Computed values

crystal & space group & case & theory & remark & result \\
\hline
high-temperature clinoenstatite (magnesium metasilicate) & C2/c & point defect F_O, on the 8f position with (x, y, z) = (0.12, 0.25, 0.16) & r2SCAN with HSE06 band edges & - & zero phonon line (hole capture at charge -1) 5.36 eV; relaxation energy (hole capture at charge -1) 1.87 eV; mean phonon energy (hole capture at charge -1) 67 meV; lower bound on the Huang Rhys factor (hole capture at charge -1) 27.9; classical barrier to nonradiative capture (hole capture at charge -1) 1.63 eV; emission peak if radiative (hole capture at charge -1) 3.49 eV \\
monoclinic hafnium oxide & - & point defect Se_O, site multiplicity 4, Wyckoff letter e, coordinates 0.43 0.17 0.66 & r2SCAN with HSE06 band edges & further charges may be stable & transition level above valence band (+4/+2) 1.46 eV; transition level below conduction band (+4/+2) 4.23 eV; transition level above valence band (+2/0) 2.17 eV; transition level below conduction band (+2/0) 3.51 eV; transition level above valence band (0/-2) 5.50 eV; transition level below conduction band (0/-2) 0.18 eV \\
Ti6Si2B(11-20) surface & P-62m & top layer Ti, then 2 Ti & DFT (r2SCAN) & - & work function 3.89 eV \\
α-Ga4GeO8(20-1) surface & C2/m & top layer O, then Ga, from the bulk band edges & hybrid DFT (HSE06) & - & ionization potential 10.10 eV \\